Computed values

We ran RPBE-D3//r²SCAN+rVV10 on atomic Cl adsorbed on α-cristobalite SiO2(101) with 4.9 Si-CH3 per nm² (adsorbate surface density 0.61 × 10¹⁸ m⁻²) (remark: not checked against measurements; at best metastable, as a reacted form is lower in r2SCAN+rVV10) and found that its adsorption energy, negative when adsorption is favourable is -0.33 eV and its adsorption energy E_ads, with ½ E(Cl2) as the adsorbate reference is 0.96 eV. When Si2H6 on O/Mo(110) at an O precoverage of 10.7 atoms/nm² (1.12 nm² surface supercell) is calculated with optB88-vdW//rev-vdW-DF2 (remark: the same calculation in rev-vdW-DF2 missed its lab check on clean surfaces; the layer rearranges into a higher form than its reference, and a lower one may exist; an adsorbate has partly split; an adsorbed state may be short-lived; it may split as it lands; the layer has a lower arrangement that the search missed), the surface binding energy of the adsorbate, Eb (negative if bound) is -0.91 eV.